First-principles data

Within PW91, dolomite-type SrB₂SnO₆ is found to have a formation energy per atom of -2.5 eV per atom.
PbAg₂ (space group Fm-3m) was studied in PBE, where its formation energy per atom equals 0.3 eV per atom.
Within PBE, lead metastannate (space group R32) is found to have a formation energy per atom of -1.3 eV per atom.
AuAsO₂ (space group R-3m) was studied in MACE-MPA-0 (machine-learned potential), where its formation energy per atom equals -0.6 eV per atom.
MoReSe4 (space group P-6m2) was studied in rVV10, where its formation energy per atom equals -0.3 eV per atom.
Within MACE-MPA-0 (machine-learned potential), Pt₂Y₂PSb (space group R3m) is found to have a formation energy per atom of -1.1 eV per atom.
Al₂Co₃Hf (space group P6/mmm) was studied in MACE-MPA-0 (machine-learned potential), where its formation energy per atom equals -0.3 eV per atom.
Within PBE+D3(BJ), AlCuAsCl (space group R3m) is found to have a formation energy per atom of -0.3 eV per atom.
Within PBEsol, WSnO₅ (space group C2) is found to have a formation energy per atom of -1.9 eV per atom.
A sheet of VSSe was studied in PBE, where its formation energy per atom equals -0.8 eV per atom.
Within PBE+D3(BJ), V₂W₂S₃Se₅ (space group P3m1) is found to have a formation energy per atom of -0.7 eV per atom.
ZrHf₂C₃ (space group P-3m1) was studied in revPBE (remark: doubtful: it includes the strain energy of another functional's geometry), where its formation energy per atom equals -1.0 eV per atom.